Simulation summary

RbKAgP (Amm2), neutral Ag vacancy, 32-atom cell
functional: HSE06 hybrid DFT
calculated largest spacing between adjacent energy levels near the Fermi level: 1.396 eV
calculated HOMO-LUMO energy gap ΔEHL: 0.000 eV

trigonal Sn2Sb2Se5 (No. 164), Se_Sb^{×} center, 36 atoms/cell
functional: HSE06 hybrid DFT
calculated largest spacing between adjacent energy levels near the Fermi level: 0.430 eV
calculated HOMO-LUMO energy gap ΔEHL: 0.000 eV

rhombohedral KB2SbO6 (No. 148), Mo_Sb center, site fraction 1/4
functional: DFT (PBEsol)
remark: doubtful
calculated largest spacing between adjacent energy levels near the Fermi level: 2.407 eV

monoclinic Be2Sn2P3As (No. 5), In_Sn center, site fraction 1/8
functional: LAK
calculated largest spacing between adjacent energy levels near the Fermi level: 1.324 eV
calculated HOMO-LUMO energy gap ΔEHL: 0.000 eV

monoclinic H4CoO2Br2 (No. 12)
functional: r2SCAN meta-GGA
remark: doubtful
calculated largest spacing between adjacent energy levels near the Fermi level: 1.677 eV

InAlSb2 (R3m), Ge substituting for In, under -1% of biaxial strain in the (0001) plane ({111} on the underlying cubic axes), 1 in 7
functional: DFT-LDA
calculated largest spacing between adjacent energy levels near the Fermi level: 0.252 eV
calculated HOMO-LUMO energy gap ΔEHL: 0.000 eV

tetragonal ordered RbCl0.75Br0.25 (No. 139), Te_Cl center (site 1 of 2), site fraction 1/15
functional: DD-r2SCANH
remark: doubtful
calculated largest spacing between adjacent energy levels near the Fermi level: 3.700 eV

monoclinic CsRbTl2I4 (No. 10)
functional: HSE06 hybrid DFT
calculated largest spacing between adjacent energy levels near the Fermi level: 3.785 eV
calculated HOMO-LUMO energy gap ΔEHL: 3.785 eV

stannite Cu2HgSiTe4 (I-42m)
functional: HSE06 hybrid DFT
calculated largest spacing between adjacent energy levels near the Fermi level: 0.904 eV
calculated HOMO-LUMO energy gap ΔEHL: 0.904 eV

rhombohedral NaScS2 (No. 166)
functional: DFT (PBEsol)
calculated largest spacing between adjacent energy levels near the Fermi level: 1.561 eV
calculated HOMO-LUMO energy gap ΔEHL: 1.561 eV

monoclinic Pb6SnSe4Te3 (No. 8), V_Te^{×} center (site 3 of 3), 42 atoms/cell
functional: HSE06 hybrid DFT
calculated largest spacing between adjacent energy levels near the Fermi level: 0.366 eV
calculated HOMO-LUMO energy gap ΔEHL: 0.366 eV

CoAlCl6, sheet
functional: HISS
calculated largest spacing between adjacent energy levels near the Fermi level: 4.255 eV
calculated HOMO-LUMO energy gap ΔEHL: 4.255 eV